[DFT-r2SCAN] amorphous indium-zinc oxide (1:5 In:Zn), Zn atom (bonded to 4 O; 3.06 Å from the defect) at an O vacancy (charge +2; the missing O was bonded to 4 Zn; nearest metals Zn at 2.1 Å, Zn at 2.4 Å, Zn at 2.5 Å, Zn at 3.1 Å and Zn at 3.2 Å) (remark: not checked against measurements; a learned potential made the glass; includes a lasting rearrangement of the glass; without the cell's charged background, about 0.2 eV higher per unit of positive charge; with the core hole its sign may differ): initial-state contribution to the Zn 1s binding energy shift from the average over Zn atoms in the defect-free film = 0.42 eV, initial-state contribution to the Zn 1s binding energy shift, referenced to the same atom with no defect present = 0.30 eV
[DFT-r2SCAN] amorphous indium-zinc oxide (1:2 In:Zn), Zn atom (bonded to 4 O; 3.56 Å from the defect) at an O vacancy holding one H (charge -1; as H on metal; the missing O was bonded to 2 In and 2 Zn; nearest metals Zn at 1.9 Å, In at 2.1 Å, In at 2.3 Å, Zn at 2.7 Å and Zn at 3.2 Å) (remark: not checked against measurements; a learned potential made the glass; it may ionize in a larger cell; metals trap two of the electrons, and in HSE06 such forms are almost never as stable as charge +1; without the cell's charged background, about 0.2 eV higher per unit of positive charge; with the core hole its sign may differ): initial-state contribution to the Zn 1s binding energy shift from the average over Zn atoms in the defect-free film = -0.13 eV, initial-state contribution to the Zn 1s binding energy shift, referenced to the same atom with no defect present = -0.21 eV
[DFT-r2SCAN] amorphous Ga-Zn oxide (Ga:Zn = 1:2), Zn atom (bonded to 5 O; 3.58 Å from the defect) at interstitial H (charge -1; as H on metal; nearest metals Zn at 1.6 Å, Zn at 1.6 Å, Ga at 3.0 Å, Zn at 3.5 Å and Zn at 3.6 Å) (remark: not checked against measurements; a learned potential made the glass; usually not the lowest form at this charge; includes a lasting rearrangement of the glass; without the cell's charged background, about 0.2 eV higher per unit of positive charge; with the core hole its sign may differ): initial-state contribution to the Zn 1s binding energy shift from the average over Zn atoms in the defect-free film = -0.67 eV, initial-state contribution to the Zn 1s binding energy shift, referenced to the same atom with no defect present = -0.15 eV
[DFT-r2SCAN] In-Ga-Zn oxide (amorphous, 2:1:2 metal atomic ratio), Zn atom (bonded to 4 O; 3.60 Å from the defect) at an O vacancy holding one H (charge -1; as H on metal; the missing O was bonded to 2 In and 1 Ga; nearest metals Ga at 1.6 Å, In at 1.6 Å, In at 2.8 Å, Ga at 3.2 Å and Zn at 3.5 Å) (remark: not checked against measurements; a learned potential made the glass; it may ionize in a larger cell; metals trap two of the electrons, and in HSE06 such forms are almost never as stable as charge +1; without the cell's charged background, about 0.2 eV higher per unit of positive charge; with the core hole its sign may differ): initial-state contribution to the Zn 1s binding energy shift from the average over Zn atoms in the defect-free film = 0.24 eV, initial-state contribution to the Zn 1s binding energy shift, referenced to the same atom with no defect present = -0.05 eV